Calculated properties

Task: estimate the PBEsol on HSE06 geometries result for the Hf–vacancy complex (HfAl–VAl) in α-alumina (R-3c) (charge -3, spin 1/2, about C1 symmetry, nucleus: Al with 6 O at 1.83 to 1.99 Å, 2.92 Å from the atom with the most spin).
Answer: ²⁷Al nuclear quadrupole coupling constant (NQCC) 2.30 MHz and spin density integrated over the atom's Voronoi cell 0.012 electrons

Q: What does PBEsol give for the band of the Ti-N stretch of N bonded to two C and Ti (one mode per cell) at the reacting site after the step Ti(NMe2)4 → Ti(NMe2)3* + NMe2* on bare Ru(0001) surface (1.0 nm² per periodic cell) (remark: such values missed their lab check in r2SCAN+rVV10; the product may have lower forms)?
A: The vibrational frequency in the harmonic approximation is 545 cm-1.

Task: estimate the HSE06 on r²SCAN+rVV10 geometries result for the P21/c monoclinic phase of Hf0.25Zr0.75O2 with Y dopants at 12.5% of cation sites and charge-neutralizing O vacancies at 3.12% of sites (0 GPa, Zr21Hf7Y4O62 quasirandom supercell, single configuration) (remark: not checked against measurements; a more distorted form of the stress-free polar phase is lower).
Answer: E_HOMO − E_HOMO(polar Pca2_1 phase), anion-aligned -0.08 eV and conduction-band offset relative to the polar Pca21 phase (anion-aligned) -0.13 eV

Task: estimate the r²SCAN+rVV10 result for the reaction In-O + H2S → In-SH + H-O of one molecule with one In-O bond in In2O3 in non-crystalline form (single reaction site picked for a low TS: breaking bond 2.12 Å, first shell of attacked In 6 O, first shell of leaving O 3 In, angles to the bond at leaving atom 93° and 102°) (remark: this method missed its lab check on reaction energies; a learned potential made the glass; other bonds change too; the search is unsure in glasses with a metal; the molecule falls apart with no barrier).
Answer: reaction energy relative to the gas-phase molecule and the pristine glass (negative = exothermic) 0.91 eV

Q: What does PBEsol (partly with r²SCAN force constants) + T-matrix and Boltzmann transport give for C incorporated on the O sublattice (CO) in rutile germanium dioxide (P42/mnm) (defect charge -1, spin moment 1 μB, 1×10²⁰ defects per cm³, phonon-electron scattering not included) (remark: the same calculation in r2SCAN missed its lab check on dopants that give free carriers; the defect's scattering is probably a little low; leaves out scattering by the defect's spin or reorientation)?
A: The in-plane (⊥ c) lattice thermal conductivity at room temperature is 34.0 W/m-K and the phonon thermal conductivity parallel to the c-axis at room temperature is 55.0 W/m-K.

Q: What does ωB97X-D3(BJ) give for the gas-phase protolysis Ni(CH2CHCH2)Cp + HN(CH3)2 → Ni(N(CH3)2)Cp + CH3CHCH2?
A: The Δ‡S at 298 K and 1 bar (triplet path, vs. separated reactants) is -143.4 J/(mol K) and the ZPE correction to ΔH‡ (triplet surface, relative to separated reactants) is -15.1 kJ/mol.

Task: estimate the r²SCAN+rVV10//rev-vdW-DF2 result for the reaction TiF4* + SiI3* → TiF3* + SiFI3* on Si/Ti-terminated C54-TiSi2(131) (axes a < b < c) (remark: this method puts whole depositions too far uphill; an adsorbate has partly split; close to its periodic image, so may depend on the cell's size).
Answer: energy of reaction with all species adsorbed separately 0.15 eV

Q: What does LDA on PBEsol geometries give for randomly placed Ta atoms on Al sites in Al (Fm-3m) (5.8 per 100 lattice sites)?
A: The Fermi-level DOS per atom is 0.41 states/(eV atom).

Q: What does HSE06 on r²SCAN geometries give for a Ga atom (with a share of the trapped electrons; neighbours O at 1.88, 1.95 and 1.95 Å; nearest metal In at 3.01 Å; 1.35 Å from the defect) at an O vacancy (charge 0; the missing O was bonded to 1 In and 2 Ga; nearest metals Ga at 1.3 Å, In at 1.9 Å, Ga at 2.0 Å, Zn at 3.3 Å and Ga at 3.4 Å) in amorphous mixed oxide of indium, gallium and zinc in the atomic proportions 1:4:1 (remark: such values missed their lab check; a learned potential made the glass; the sign means little, as η is near 1)?
A: The quadrupole interaction constant C_Q of the ⁷¹Ga nucleus is -17.5 MHz and the asymmetry parameter of the nuclear quadrupole interaction is 0.98.

Task: estimate the r²SCAN+rVV10 result for a surface Hf atom (bonded to 6 O, and to O of the adsorbate; 1.6 Å below the adsorbate-free surface's top heavy atom) beside reacted CoCp(CO)2 (turned into C7H7CoNO2 (with NH2 from the slab, on Hf)) on aminated m-HfO2(001) with 3.8 bridging NH2/nm² and 3.8 bridging OH/nm² (adsorbed at an areal density of 0.95/nm²) (remark: the surface is metastable, as it has a lower form; other products may be lower).
Answer: minimum Hf–O bond length 1.99 angstrom, maximum bond distance r_max(Hf–O) 2.22 angstrom and bond length between surface Hf and adsorbate O 2.27 angstrom

Q: What does HSE06 on r²SCAN geometries give for an O atom (bonded to 3 Ga; 2.75 Å from the defect) at interstitial H (charge -1; as H on metal; nearest metals Ga at 1.5 Å, Ga at 2.5 Å, Ga at 2.8 Å, Ga at 3.0 Å and Ga at 3.1 Å) in a-Ga-Zn-O (cation ratio Ga:Zn = 2:1) (remark: such values missed their lab check; a learned potential made the glass; usually not the lowest form at this charge)?
A: The ¹⁷O C_Q is 4.98 MHz.

Q: What does r²SCAN on HSE06 geometries give for Pt on Si's site next to S on Si's site in diamond cubic Si (Fd-3m) (charge +1, spin 1/2, about C1 symmetry, nucleus: Si with 4 Si at 2.35 to 2.37 Å, 5.97 Å from the atom with the most spin) (remark: the isotropic part lacks core polarization)?
A: The ²⁹Si Fermi contact term is -24.3 MHz and the ²⁹Si anisotropic hyperfine parameter b (with A∥ = a + 2b) is -3.17 MHz.

Q: What does ωB97M-V//ωB97X-D3(BJ) give for the gas-phase dissociation InMe2(iPr-amd)⁻ (rearranged) → InMe2⁻ + iPr-amd (iPr-amd: N,N'-diisopropylacetamidinato) (remark: not checked against measurements; the ion is at best metastable)?
A: The dissociation energy D_0 is 2.38 eV.

Q: What does LAK on r²SCAN geometries give for an In atom (bonded to 6 O; 3.48 Å from the defect) at an O vacancy holding two H (charge +2; as one H on metal and a hydroxyl; the missing O was bonded to 3 Ga; nearest metals Ga at 1.9 Å, Ga at 2.2 Å, Ga at 2.3 Å, In at 3.5 Å and Ga at 3.7 Å) in a-In-Ga-O (cation ratio In:Ga = 1:5) (remark: such values missed their lab check, which had only other elements; a learned potential made the glass)?
A: The ¹¹⁵In quadrupolar coupling constant C_Q is 168 MHz.

Q: What does r²SCAN give for interstitial S in Ta (Im-3m) (most stable site, S next to 6 Ta, S taken from S2 gas) (remark: not checked against measurements)?
A: The dissolution energy neglecting zero-point vibrations is -1.04 eV and the ZPE-corrected solution energy is -0.98 eV.

Q: What does r²SCAN+rVV10 give for the etch step *OH + *OH → *O + H2O(g) (H2O forming from OH and a neighbouring OH; once the site has reacted with 2 HCl) on (110) face of rutile TiO2 without adsorbates (1.15 nm² slab cell) (remark: not checked against measurements; a better way to the gas may need less; sensitive to the slab's thickness; the initial surface may have a lower form)?
A: The overall barrier including desorption (largest rise from any state to a later one) is 2.28 eV.

Task: estimate the r²SCAN result for the vacancy–H complex (Va(N)–H(i)) in beta-silicon nitride (nitrogen site having 3 silicon neighbours, mean distance 1.74 Å, excess of spin-up over spin-down worth 0 μB at charge -2 and 1 μB at charge -3) (remark: such values missed their lab check).
Answer: E(q = -2, Req of q = -3) − E(q = -2, Req of q = -2) 1.10 eV, Huang–Rhys factor in charge state -2, starting from the geometry of charge state -3 20, 1D effective phonon energy ħΩ, charge -2, -2/-3 CCD 48 meV, E(q = -3, Req of q = -2) − E(q = -3, Req of q = -3) 0.92 eV, Huang–Rhys factor in charge state -3, starting from the geometry of charge state -2 18 and 1D effective phonon energy ħΩ, charge -3, -2/-3 CCD 45 meV

Q: What does r²SCAN give for zirconium (P63/mmc) (sheared along [1-100] on (0001), cell otherwise free to relax)?
A: The ΔV/V0 at shear strain γ = 1.4% is 0.0 %, the ΔV/V0 at shear strain γ = 3.5% is -0.1 %, the ΔV/V0 at shear strain γ = 7% is -0.2 %, the ΔV/V0 at shear strain γ = 10.5% is -0.4 %, the ΔV/V0 at shear strain γ = 14% is -0.6 % and the ΔV/V0 at shear strain γ = 15.8% is -0.8 %.

Task: estimate the PBEsol result for the (11 9 -1) face of iridium (Fm-3m) (vicinal to (110), no surface reconstruction) (remark: not checked against measurements).
Answer: surface energy γ 3.39 J m-2

Task: estimate the harmonic transition-state theory on r²SCAN+rVV10//rev-vdW-DF2 result for the bond-breaking step CH3CH2I* → C2H5* + iodine adatom on rhodium (111) with a preadsorbed CH2CHCH2 density of 3.0 nm⁻² (slab cell with a surface area of 1.01 nm²) (remark: the same calculation in rev-vdW-DF2 missed its lab check on clean surfaces' barriers; the slab's lower magnetic state isn't used).
Answer: log10 of the forward rate coefficient in s⁻¹ at 200 °C 8.0, log10 of the forward rate coefficient in s⁻¹ at 300 °C 8.7, log10 of the forward rate coefficient in s⁻¹ at 400 °C 9.2 and log10 of the reverse rate coefficient in s⁻¹ per surface site at 300 °C, for unit coverages of the reacting species -4.8

Task: estimate the DD-PBE0 on HSE06 geometries result for S incorporated on the O sublattice (SO) in β-gallium oxide (C2/m) (charge +1, spin 1/2, on the O site with 3 Ga at a mean 1.91 Å, about C1 symmetry, nucleus: Ga with 4 O at 1.82 to 1.87 Å, 2.98 Å from the atom with the most spin) (remark: this charge is never the stable one).
Answer: nuclear quadrupole coupling constant (NQCC) of gallium-69 15.6 MHz and spin density integrated over the atom's Voronoi cell -0.004 electrons

Q: What does r²SCAN with semicore states give for a Zn atom (bonded to 4 O at 1.92 to 2.04 Å) in a-In-Zn-O (cation ratio In:Zn = 1:5) (pristine structure from quench run 5) (remark: such values missed their lab check; a learned potential made the glass)?
A: The nuclear quadrupole coupling constant C_Q of ⁶⁷Zn is 24.2 MHz.

Task: estimate the r²SCAN result for the C–vacancy complex (CAs–VAs) in zinc-blende gallium arsenide (F-43m) (overall spin moment 0 μB when the defect charge is +2, 1 μB when it is +1) (remark: one charge is never the lowest (negative U); such barriers missed their lab check, and real ones can be far lower).
Answer: classical thermal barrier for hole capture from the 1D configuration-coordinate model, starting charge state +1 0.04 eV and Marcus barrier for valence-band hole capture by the +1 charge state 0.03 eV

Q: What does HISS give for Pt incorporated on the Zn sublattice (PtZn) in wurtzite zinc oxide (P63mc) (total magnetization (μB): 0 for q = 0, 1 for q = -1, metastable minimum for q = 0) (remark: this method missed its lab check)?
A: The transition level ε(0/-) measured from the VBM is 2.79 eV and the transition level ε(0/-) measured down from the CBM is 0.67 eV.